Calculated properties

compound & space group & method & result \\
\hline
CaNi$_{4}$SbP$_{2}$ & P4/mmm, No. 123 & r2SCAN & plasma frequency 4.42 eV; rms Fermi velocity 4.18 ×10⁵ m/s; resistivity times mean free path 11.0 ×10⁻¹⁶ Ω m²; lowest plasma frequency 4.30 eV; highest plasma frequency 4.47 eV; resistivity times mean free path along best axis 10.6 ×10⁻¹⁶ Ω m² \\
LiGdTe$_{2}$ & R-3m, No. 166 & r²SCAN+rVV10 & distance to the next valence band of its spin 0.01 eV \\
Ba$_{3}$Zn$_{4}$Al$_{4}$ & I-43m, No. 217 & r2SCAN & mean Bader charge (Ba) 1.13 e; mean Bader charge (Zn) -1.19 e; mean Bader charge (Al) 0.34 e \\
magnesium niobate (MgNb$_{2}$O$_{6}$) & C2/m, No. 12 & r2SCAN & nearest neighbours (Nb–O) 1.80 Å; nearest neighbours (Mg–O) 2.02 Å \\
Mn$_{3}$Ni$_{12}$Sn & P4/mmm, No. 123 & r2SCAN & magnetic moment 1.09 μB per atom \\
CsBaPuO$_{4}$ & I4mm, No. 107 & HSE06 & calculated least direct gap 3.11 eV \\
CaRh$_{2}$P$_{2}$ & I4/mmm, No. 139 & r2SCAN & states at the Fermi level 0.63 per eV per atom \\
Rb3K3FeBr8 & C2/m & r²SCAN+U+rVV10 & site moments (Fe) 3.69 μB \\
Zr$_{5}$ZnAl$_{4}$ & P4/mmm, No. 123 & r2SCAN & states at the Fermi level 0.76 per eV per atom \\
Al$_{2}$Te$_{5}$ & I4/m, No. 87 & HSE06 & calculated least direct gap 2.01 eV; calculated band gap with spin-orbit coupling 1.58 eV; calculated least direct gap with spin-orbit coupling 1.86 eV \\
Ba2ScO3F & P4/nmm & r2SCAN & mean Bader basin volume (Ba) 24.2 Å³; mean Bader basin volume (Sc) 8.4 Å³; mean Bader basin volume (O) 14.6 Å³; mean Bader basin volume (F) 16.5 Å³ \\
ScTa$_{5}$C$_{5}$ & C2/m, No. 12 & r2SCAN & elastic constant (C44) 158 GPa; elastic constant (C55) 195 GPa; elastic constant (C66) 149 GPa; elastic constant (C15) -25.3 GPa; elastic constant (C25) 1.9 GPa; elastic constant (C35) 28.4 GPa \\
Sr$_{2}$LaPt$_{4}$Sn$_{3}$ & P-4m2, No. 115 & r2SCAN & nearest neighbours (Pt–Sn) 2.62 Å; nearest neighbours (La–Pt) 2.86 Å; nearest neighbours (Sr–Pt) 3.40 Å \\
Rb$_{2}$SnSi$_{3}$O$_{9}$ & P6$_{3}$/m, No. 176 & r2SCAN & shear modulus 49.9 GPa; Young's modulus 124 GPa; Poisson ratio 0.24; density 4.02 g/cm³; hydrostatic bulk modulus 79.0 GPa; universal anisotropy index 0.11 \\
LiSr2LaTe4 & P2/m & r²SCAN+rVV10 & mean Bader basin volume (Li) 4.8 Å³; mean Bader basin volume (Sr) 20.4 Å³; mean Bader basin volume (La) 23.5 Å³; mean Bader basin volume (Te) 51.8 Å³ \\
VCrC$_{2}$ & R-3m, No. 166 & r2SCAN & field gradient Vzz (V) -0.53 ×10²¹ V/m²; field gradient's asymmetry (V) 0.58; quadrupole coupling size (V) 0.672 MHz; highest NQR line (V) 0.139 MHz; field gradient Vzz (Cr) -1.89 ×10²¹ V/m²; field gradient's asymmetry (Cr) 0.72 \\
SrCPH6I3 & Pm & r²SCAN with spin–orbit coupling & r2SCAN gap with the coupling 4.01 eV \\
Tl$_{2}$MgU$_{2}$Se$_{6}$ & C2/m, No. 12 & r²SCAN+rVV10 & states at Fermi level with spin-orbit coupling 0.24 per eV per atom \\
SrLaPdPt & Amm2, No. 38 & r2SCAN & mean interband ε2 from 800 to 2500 nm 20 \\
Ra$_{3}$AlO$_{5}$ & I4/mcm, No. 140 & r2SCAN & states at the Fermi level 0.48 per eV per atom \\
Cu2MgGeSe4 & I-42m & HSE06 & calculated least direct gap 1.22 eV; calculated band gap with spin-orbit coupling 1.18 eV \\
scandium oxyfluoride (ScOF) & Pmmn, No. 59 & r²SCAN with spin–orbit coupling & valence spin splitting 0.00 meV; valence spin splitting coefficient α 0.00 eV Å; conduction spin splitting 0.00 meV; conduction spin splitting coefficient α 0.00 eV Å \\
CaMo6Te6 & P-6 & r²SCAN+rVV10 & colour CIELAB (L*) 71; colour CIELAB (a*) 1; colour CIELAB (b*) -5; colour CIELAB (C*) 5 \\
Li3Tl3ZnBr8 & R-3m & r²SCAN+rVV10 & electron effective mass 0.44 electron masses \\